Computed values

Formula; Case; Method; Remark; Result
am-InGaZnO4; "Zn atom (bonded to 5 O; 3.54 Å from the defect) at an O vacancy holding one H (charge +1; as H on metal; the missing O was bonded to 1 In, 2 Ga and 1 Zn; nearest metals Ga at 1.9 Å, Zn at 2.1 Å, In at 2.3 Å, Ga at 2.5 Å and Ga at 2.9 Å)"; LAK on r²SCAN geometries; "such values missed their lab check; a learned potential made the glass"; ⁶⁷Zn quadrupolar coupling constant C_Q -17.2 MHz
amorphous oxide with a metal composition of In:Ga:Zn = 1:1:2; "Zn atom (bonded to 4 O; 3.13 Å from the defect) at an O vacancy (charge +2; the missing O was bonded to 2 In and 2 Zn; nearest metals Zn at 1.7 Å, In at 2.6 Å, Ga at 3.0 Å, Zn at 3.1 Å and Zn at 3.2 Å)"; HSE06 on r²SCAN geometries; "such values missed their lab check; a learned potential made the glass; includes a lasting rearrangement of the glass"; ⁶⁷Zn quadrupolar coupling constant C_Q 23.4 MHz
a-InZnO (In:Zn = 1:3); "Zn atom (bonded to 4 O; 3.35 Å from the defect) (the lower in coupling of 2 such) at an O vacancy (charge +2; the missing O was bonded to 1 In and 3 Zn; nearest metals Zn at 1.7 Å, In at 2.0 Å, Zn at 2.6 Å, Zn at 3.1 Å and Zn at 3.2 Å)"; r2SCAN; "such values missed their lab check; a learned potential made the glass"; "⁶⁷Zn quadrupolar coupling constant C_Q 15.8 MHz; electric-field-gradient (EFG) asymmetry η 0.42"
amorphous oxide with a metal composition of In:Ga:Zn = 1:3:6; "Zn atom (bonded to 4 O; 3.86 Å from the defect) at an O vacancy holding one H (charge -1; as H on metal; the missing O was bonded to 2 Ga and 1 Zn; nearest metals Ga at 1.8 Å, Zn at 2.0 Å, Ga at 2.4 Å, Zn at 2.5 Å and Zn at 3.1 Å)"; LAK on r²SCAN geometries; "such values missed their lab check; a learned potential made the glass; it may ionize in a larger cell; metals trap two of the electrons, and in HSE06 such forms are almost never as stable as charge +1"; ⁶⁷Zn quadrupolar coupling constant C_Q 28.0 MHz